Computed values

crystal; space group; theory; width of hyperbolic range [eV]; mean interband ε2 from 800 to 2500 nm
La2PdPt4Zn3; P-4m2; r2SCAN meta-GGA; 0.00; 40